Simulation summary

compound, symmetry, case, observed, functional, theoretical band gap [eV]
LaCu2Si3, "P6/mmm, No. 191", -, -, HSEsol, 0.00
CaAlGa3O7, P1, -, -, r2SCAN, 3.64
ZrWSi, P-62m, -, -, OFR2, 0.00
sodium tetrahydrogallate, "F-43m, No. 216", -, -, HSE06, 5.55
SiWO5, "C2/c, No. 15", -, -, HSE06, 3.91
Sr2CaSe3, "P-3m1, No. 164", -, -, HSE06, 3.06
RbIrSe2, R3m, -, -, revPBE0, 2.71
α-PbO2-type germanium oxide, -, -, "GeO2 (rutile, P42/mnm): band gap = 4.68 eV", HSE06, 3.98
ε-tetramanganese nitride, -, at 12 GPa, -, HSE06, 0.00
Li2CuNi5, I4/mmm, -, -, HSE06, 0.00
Hf2ZrSSe5, "Cm, No. 8", +2% biaxial strain in the (001) plane, -, LDA (VWN), 0.58
Sn4Si3C, "P3m1, No. 156", -, -, GAM, 0.00
cadmium indium selenide, "I-42m, No. 121", -, "CdIn2Se4 (α, P-42m): band gap = 1.55 eV (indirect, photoconductivity)", HSE06, 1.68
Ba3SrTa2O9, "P-3m1, No. 164", -1% biaxial strain in the (0001) plane, -, EV93, 3.84
ordered Hf1.5Zr0.5BS, "P3m1, No. 156", -, -, HSE06, 0.00
TiMo7, P4/mmm, -, -, HSE06, 0.00